Calculated properties

r2SCAN+SOC run on Ta6Nb (R-3), (11-20) surface, 12.3 Å film finished: density of electronic states g(E) within roughly 0.2 eV on either side of the Fermi level = 1.352 states/eV per atom
DFT-r2SCAN run on Sr2SiO4 (Fddd) finished: V/N = 15 A^3/atom
DFT-r2SCAN run on TiIr2Co3Al2 (P-4m2) finished: lattice parameter a = 4.188 angstrom, c lattice constant = 5.905 angstrom
OFR2 run on Mg4Bi3 (I-43d) finished: density of electronic states g(E) within roughly 0.4 eV on either side of the Fermi level = 0.505 states/eV per atom
BEEF-vdW run on Ni6CuIn5 (P-6m2), Ga substituting for In (site 2 of 4), 1 in 15 finished: energy of substitution = -0.4 eV
DFT-r2SCAN run on ordered In0.75Ga0.25P (R3m), neutral vacancy on the phosphorus sublattice (site 3 of 8), 48-atom cell finished: highest spin magnetic moment among all atomic sites = 0.111 μB
PET-MAD-S 1.6 (machine-learned potential) run on BeZnS2 (Pmn2_1) finished: V/N = 17 A^3/atom
DFT-r2SCAN run on SrCaIr3Rh (R3m) finished: V/N = 18 A^3/atom
r2SCAN+SOC run on SrPd3P (C2/m), cadmium atom occupying a palladium lattice site (12-fold site), 1 in 18 finished: density of electronic states g(E) within roughly 0.4 eV on either side of the Fermi level = 0.373 states/eV per atom
evGW0@r2SCAN run on Ga2SiO5 (Cmcm) finished: calculated largest gap near EF = 5.947 eV, calculated gap between the highest occupied and lowest unoccupied levels = 5.947 eV
DFT-r2SCAN run on Ti4RuAlN2 (P-6m2), iridium atom occupying a ruthenium lattice site, 1 in 4 finished: density of electronic states g(E) within roughly 0.4 eV on either side of the Fermi level = 0.522 states/eV per atom
DFT-r2SCAN run on RaSr3S4 (Cmmm), Na substituting for Sr (site 1 of 2), 1 in 12 finished: lattice parameter a = 8.739 angstrom, cell length b = 12.38 angstrom, c lattice constant = 4.377 angstrom, ⟨d⟩ from the doped site to its 6 NNs = 3.025 angstrom, change in average atomic volume = -0.604 %
DFT-HSE06 run on (11-20) VNiGa surface (P-6m2), 10.1 Å film finished: density of electronic states g(E) within roughly 0.2 eV on either side of the Fermi level = 0.625 states/eV per atom
rev-vdW-DF2 run on TiTaIr2Co4 (Pmm2), neutral vacancy on the cobalt sublattice (site 2 of 4), 32-atom cell, from the pure elements (remark: doubtful: it includes the strain energy of another functional's geometry) finished: E_f = 2.4 eV
DFT-HSE06 run on KLiPdCl6 (P312) finished: calculated energy band gap = 2.9 eV
DFT (LDA) run on Ge3AsP2 (C2/m) (remark: doubtful: it includes the strain energy of another functional's geometry) finished: formation enthalpy = 0.0 eV/atom
PBEsol+D3(BJ) run on ordered Rb2Al0.5In2.5 (I4mm) finished: calculated energy band gap = 0.0 eV
DFT-PBEsol run on (010) Co2PtNi3 surface (Amm2), 3.9 Å film (remark: doubtful: the cell's symmetry or starting geometry may have kept it from a lower structure) finished: surface energy σ = 2.6 J/m2
DFT-r2SCAN run on GaSb (R-3m), neutral vacancy on the gallium sublattice, 28-atom cell, Ga-rich finished: E_f = 2.0 eV
DFT-r2SCAN run on Hf5Zr2C3N4 (Cm), oxygen atom occupying a nitrogen lattice site (site 3 of 4), 1 in 12 finished: lattice parameter a = 5.631 angstrom, cell length b = 3.252 angstrom, c lattice constant = 18.67 angstrom, ⟨d⟩ from the doped site to its 6 NNs = 2.387 angstrom, change in average atomic volume = 0.121 %
DFT-HSE06 run on (10-10) LiRhS2 surface (P-3m1), 6.2 Å film finished: calculated energy band gap = 1.1 eV
DFT (LDA) run on ZnPb3Se4 (Pm-3m) finished: θD^el = 223.0 K
rMS-RPBEl run on Ba2Au4In3Sb (P-4m2), neutral vacancy on the barium sublattice, 30-atom cell finished: density of electronic states g(E) within roughly 0.4 eV on either side of the Fermi level = 0.478 states/eV per atom
DFT-HSE06 run on NiAg2Zn5 (I4/mmm), (100) surface, 10.0 Å film finished: density of electronic states g(E) within roughly 0.2 eV on either side of the Fermi level = 0.222 states/eV per atom